DFT results

Task: estimate the r2SCAN result for titanium tantalum niobium carbide (Ti$_{3}$TaNb$_{2}$C$_{6}$) (P2/m, no. 10).
Answer: near-Fermi-level density of states (DOS, window half-width ≈ 0.4 eV) 0.281 states/eV per atom and alloy formation enthalpy from the P2/m parent compounds TiTaC$_{2}$ and TiNbC$_{2}$ 0.098 meV/atom

Task: estimate the PBEsol result for Ge$_{7}$Si$_{6}$Sn (R3, no. 146).
Answer: calculated width of the largest electronic gap close to E$_{F}$ 0.519 eV and calculated gap between the highest occupied and lowest unoccupied levels 0.519 eV

Task: estimate the PBEsol result for a neutral Si vacancy (site 2 of 2) in alpha-Si3N4 (P31c) (28-atom cell).
Answer: total spin moment m$_{s}$ of the cell 4.004 μB

Q: What does r2SCAN give for ordered Mg$_{0.4}$Zn$_{0.6}$O (Cm, no. 8)?
A: The lattice parameter a is 5.588 Å, the cell parameter along the b axis is 3.228 Å and the c-axis length is 13.25 Å.

Task: estimate the HSEsol result for the (10-10) surface of wurtzite CdSe (P63mc) (14.8 Å film).
Answer: ionization potential 6.23 eV
As measured, CdSe (wurtzite, P63mc) has an ionisation energy of 6.62 eV (photothreshold).

Q: What does PET-MAD-S 1.6 (machine-learned potential) give for the (010) surface of TiSi (Cmmm) (10.2 Å film)?
A: The surface energy is 1.30 J/m2.

Task: estimate the rVV10 result for SSe$_{2}$Th (Pm, no. 6).
Answer: K$_{0}$ 33 GPa

Task: estimate the PET-OMAD-S (machine-learned potential) result for titanium bismuth aluminum oxide (TiBi$_{2}$AlO$_{6}$) (R$\bar{3}$, no. 148).
Answer: average volume per atom 11.4 A^3/atom

Task: estimate the SCAN result for BaBiBrO$_{2}$(100) (I4mm, no. 107) (8.1 Å film).
Answer: ionization potential 5.04 eV

Q: What does LDA give for a (100) slab of strontium palladium arsenide (SrPd$_{2}$As$_{2}$) (I4/mmm, no. 139) (8.7 Å film) (remark: doubtful)?
A: The near-Fermi-level density of states (DOS, window half-width ≈ 0.2 eV) is 0.398 states/eV per atom.

Task: estimate the HSEsol result for a (110)-oriented slab of indium(III) arsenide (InAs) (about 9 Å thick, with Sb for the outermost As).
Answer: ionization potential 4.91 eV

Task: estimate the r2SCAN result for the (010) surface of In2GaAs2Sb (Imm2) (19.3 Å film).
Answer: average nearest-neighbor distance ⟨d$_{NN}$⟩ 2.557 Å, height difference between the highest and lowest nuclei in the film 17.54 Å and shortest nearest-neighbor distance 2.461 Å